DFT results

[r2SCAN+U] triclinic LaNiO2(O2) (P-1, No. 2): fully quasiharmonic direction-averaged coefficient of linear thermal expansion at 300 K (r²SCAN+U) = 7.9 ppm/K, proportion of the positive part of the thermal expansion coefficient α at 300 K cancelled by phonons with Grüneisen parameter γ < 0, from r2SCAN with a Hubbard U correction = 5 %